GW (G0W0@HSE06) gives RbAg2Cl3 (Cmcm) a theoretical band gap of 4.84 eV.

diffusion Monte Carlo on cohesion (with LDA's fixed nodes, against r2SCAN) predicts that BeAl2SiN4 (I-4) has a correction by diffusion Monte Carlo to the cohesive energy of 0.00 eV per atom.

a constant relaxation time in r2SCAN with spin-orbit coupling predicts that tetragonal CoGa3 (#136) (temperature: 300) has a Seebeck coefficient without doping at 300 K of -5 μV/K.

DFT-r2SCAN predicts that a (101)-oriented orthorhombic TaFeAs surface (#62) has a surface energy of 1.83 J/m².

G0W0@r2SCAN, before the exciton predicts that BaCaGe (Pnma) has a theoretical band gap by G0W0, before the exciton of 0.76 eV.

DFT-r2SCAN gives the (10-12) surface of Ba3Cr2WO9 (P63/mmc) a surface energy of 1.26 J/m².

r2SCAN+U+rVV10 predicts that monoclinic Mn5O8 (#12) has a net moment of 0.00 μB per atom.

DFT-r2SCAN gives a (20-21)-oriented hexagonal TaRu7 surface (#187) a surface energy of 2.96 J/m².